Calculated properties

With DFT (r2SCAN), we obtain for LaZr₅ [No. 187] a reflectance (450 nm) of 61 %, a reflectance (550 nm) of 64 %, a reflectance (633 nm) of 66 % and a reflectance (650 nm) of 66 %.
Calculations on YZrSn [P4/nmm] with DFT (r2SCAN) yield a reflectance (450 nm) of 49 %, a reflectance (550 nm) of 53 %, a reflectance (633 nm) of 47 % and a reflectance (650 nm) of 47 %.
With DFT (r2SCAN), we obtain for BaNi₃Ga₂ [No. 12] a reflectance (450 nm) of 48 %, a reflectance (550 nm) of 53 %, a reflectance (633 nm) of 56 % and a reflectance (650 nm) of 57 %.
With DFT (r2SCAN), we obtain for Sc3Zr3TaN8 [R-3m] a reflectance (450 nm) of 27 %, a reflectance (550 nm) of 14 %, a reflectance (633 nm) of 6 % and a reflectance (650 nm) of 5 %.
Calculations on Ca2PdAl [R3m] with r²SCAN+rVV10 yield a reflectance (450 nm) of 62 %, a reflectance (550 nm) of 62 %, a reflectance (633 nm) of 71 % and a reflectance (650 nm) of 72 %.
Calculations on Ti₄O₃N [No. 221] with DFT (r2SCAN) yield a reflectance (450 nm) of 78 %, a reflectance (550 nm) of 83 %, a reflectance (633 nm) of 82 % and a reflectance (650 nm) of 81 %.
Calculations on CeNiP [P63/mmc] with DFT (r2SCAN) yield a reflectance (450 nm) of 41 %, a reflectance (550 nm) of 47 %, a reflectance (633 nm) of 47 % and a reflectance (650 nm) of 47 %.
Calculations on BaGa₂Si₂ [No. 63] with DFT (r2SCAN) yield a reflectance (450 nm) of 57 %, a reflectance (550 nm) of 56 %, a reflectance (633 nm) of 50 % and a reflectance (650 nm) of 49 %.
With DFT (r2SCAN), we obtain for Ag₄Zn₅ [No. 139] a reflectance (450 nm) of 70 %, a reflectance (550 nm) of 72 %, a reflectance (633 nm) of 79 % and a reflectance (650 nm) of 79 %.
Calculations on Cu₃Sn [No. 221] with DFT (r2SCAN) yield a reflectance (450 nm) of 54 %, a reflectance (550 nm) of 77 %, a reflectance (633 nm) of 83 % and a reflectance (650 nm) of 83 %.
Calculations on Ca₂PtCuN [No. 123] with DFT (r2SCAN) yield a reflectance (450 nm) of 52 %, a reflectance (550 nm) of 53 %, a reflectance (633 nm) of 51 % and a reflectance (650 nm) of 51 %.
With DFT (r2SCAN), we obtain for ZnSi₂P₃ [No. 44] a reflectance (450 nm) of 31 %, a reflectance (550 nm) of 29 %, a reflectance (633 nm) of 29 % and a reflectance (650 nm) of 32 %.
With DFT (r2SCAN), we obtain for Ti4GeC2Bi [P-6m2] a reflectance (450 nm) of 44 %, a reflectance (550 nm) of 49 %, a reflectance (633 nm) of 53 % and a reflectance (650 nm) of 53 %.
With DFT (r2SCAN), we obtain for YSc₃ [No. 194] a reflectance (450 nm) of 58 %, a reflectance (550 nm) of 54 %, a reflectance (633 nm) of 53 % and a reflectance (650 nm) of 52 %.
Calculations on ThGa₂ [No. 141] with DFT (r2SCAN) yield a reflectance (450 nm) of 52 %, a reflectance (550 nm) of 55 %, a reflectance (633 nm) of 54 % and a reflectance (650 nm) of 55 %.
Calculations on ZrCu₂Zn [No. 225] with DFT (r2SCAN) yield a reflectance (450 nm) of 40 %, a reflectance (550 nm) of 36 %, a reflectance (633 nm) of 51 % and a reflectance (650 nm) of 52 %.